{"compound": "LaPdPt2Al2", "space_group": "P-3m1", "method": "r2SCAN", "free-carrier plasma energy without interband screening [eV]": 5.08, "lowest principal unscreened plasma frequency [eV]": 3.71, "lowest volume plasmon energy Ep [eV]": 12.91, "LSPR quality factor −ε′/ε″ (λ = 633 nm)": 0.26, "percentage of solar radiation absorbed by an opaque slab [%]": 35, "luminous transmittance of a 10 nm thick film [%]": 26}